Computed values

ωB97M(2)//PBE0-D3(BJ) gives the gas-phase reaction RuCpI(CO)2 → RuI(CO)2 + Cp (remark: not checked against measurements; far from the other functionals) an enthalpy of bond dissociation at 298 K of 419.9 kJ/mol.
HSE06-D3(BJ)//r2SCAN+rVV10 predicts that the etch step *Al + *NH2 + HF(g) + HF(g) → *Al-F + HF(g) + NH3(g) (HF turning NH2 into NH3, with a second HF as the proton's relay) on AlN(0001) with NH2 and NH3 coadsorbed on first-layer Al at fractional coverages of 0.75 and 0.25, respectively (1.00 nm² supercell) (remark: one edge is a state of the slab's back; the polar slab has an unscreened field) has a theoretical thin-slab energy gap before the reaction step, taking surface states into account of 3.41 eV, a slab HOMO energy vs. vacuum before the reaction step of -5.89 eV, a lowest unoccupied orbital energy of the initial slab on the absolute vacuum scale of -2.48 eV, a theoretical post-step slab gap (thin slab, incl. surface states, free of gaseous products) of 3.24 eV, a highest occupied energy level of the slab relative to vacuum after the reaction step and removal of any gaseous product of -6.05 eV and an E_LUMO − E_vac of the slab (after the step, any gaseous product desorbed) of -2.81 eV.
HISS gives interstitial Ta in diamond cubic Si in Fd-3m (net spin 2 μB at charge +1 and 1 μB at charge 0) (remark: the spin is unsure; such values missed their lab check) a relaxation energy in charge state +1, from the equilibrium geometry of charge state 0 of 0.09 eV, a Huang-Rhys parameter for charge state +1, from the relaxed geometry of charge state 0 of 3.7, an effective harmonic phonon energy of the q = +1 potential energy curve in the +1/0 configuration coordinate diagram of 25 meV, a relaxation energy in charge state 0, from the equilibrium geometry of charge state +1 of 0.09 eV, a Huang-Rhys parameter for charge state 0, from the relaxed geometry of charge state +1 of 3.5 and an effective harmonic phonon energy of the q = 0 potential energy curve in the +1/0 configuration coordinate diagram of 25 meV.
transition-state theory on r2SCAN+rVV10 predicts that the reaction Si-Si + NH3 → Si-NH2 + H-Si of one molecule with one Si-Si bond in a-SiC:H with 42 at.% H (modeled as Si40C44H60) (Si–Si scission at a site chosen as representative, 2.21 Å bond, target Si bound to 1 H, 2 C and 1 Si, leaving-group Si to 3 C and 1 Si at 88°, 100° and 115° to the cleaved bond) (remark: not checked against measurements; the glass is a bond-switching model; other bonds change too; may be several orders of magnitude too high; the attacked bond doesn't fully break; no tunnelling or back reaction) has a common logarithm of the rate constant in s⁻¹ at T = 25 °C, given a molecule neighboring the bond of -36.9 and a decadic logarithm of the rate in s⁻¹, normalised per bond, with the dissolved molecules in equilibrium with 1 bar of gas at 25 °C of -43.4.
TASK on r2SCAN geometries gives Ga-substituted Ge (Fd-3m, dopant site fraction 3.12%, dopant density 1.4×10²¹ cm⁻³) (periodic neutral impurities, r2SCAN lattice of the undoped host, spin-orbit coupling neglected, conduction band minimum taken at the L point) (remark: the same calculation in HSE06 missed its lab check) an optical band gap widening of 0.927 eV, a hole optical mass of 0.296 mₑ and an unscreened free-carrier plasma energy of 2.52 eV.
r2SCAN+rVV10 predicts that SiH4 adsorbed on amorphous SiO2 surface bearing 4.1 OH groups per nm² (1.45 nm² surface unit cell) (remark: one patch of a glass that a learned potential made; the slab has a lower form) has a shortest distance from the molecule's Si to the surface's O of 3.23 angstrom and a Bader charge of the adsorbate of 0.01 e.
LAK on r2SCAN geometries gives an O atom (bonded to 1 In and 2 Zn; 3.48 Å from the defect) at an O vacancy (charge +2; the missing O was bonded to 1 In and 3 Zn; nearest metals Zn at 2.0 Å, Zn at 2.2 Å, Zn at 2.5 Å, In at 2.6 Å and Zn at 3.4 Å) in amorphous In-Zn-O with In:Zn = 1:1 (remark: such values missed their lab check; a learned potential made the glass) a C_Q(¹⁷O) of 3.31 MHz.
r²SCAN predicts that an In atom (bonded to 6 O; 3.87 Å from the defect) at interstitial H (charge -1; as H on metal; nearest metals In at 1.8 Å, In at 2.1 Å, Zn at 2.6 Å, Ga at 3.1 Å and In at 3.2 Å) in a-InGaZnO (In:Ga:Zn = 3:1:2) (remark: not checked against measurements; a learned potential made the glass; usually not the lowest form at this charge; without the cell's charged background, about 0.2 eV higher per unit of positive charge; with the core hole its sign may differ) has an initial-state In 1s binding energy relative to the average for indium in the defect-free film of -0.54 eV and a change in the atom's initial-state In 1s binding energy on introducing the defect of -0.07 eV.